formula & case & method & remark & (+1/−1) thermodynamic transition level below the conduction band edge [eV] \\
\hline
Cl on O's site in amorphous InGaZnO4 & at an O site originally bonded to Ga at 1.90 Å, Zn at 2.13 Å, In at 2.18 Å, In at 2.25 Å & r2SCAN meta-GGA & a learned potential made the glass; not checked against measurements; one site in one model; the ion has left its site, so it's more like an interstitial near a neutral vacancy; includes a lasting rearrangement of the glass; in a larger cell the conduction band may take its electrons & -0.74 \\